Computed values

formula & space group & method & average volume per atom [Å^3/atom] \\
\hline
CsSrH2F & P4/mmm & SOGGA & 21.7 \\
Ir3Ge & I4/mcm & SevenNet-0 (machine-learned potential) & 14.5 \\
In$_{4}$AlN$_{2}$P$_{3}$ & R3m, No. 160 & r2SCAN+SOC & 20.3 \\
LaNi$_{2}$PN & Cmcm, No. 63 & DFT (PBEsol) & 13.4 \\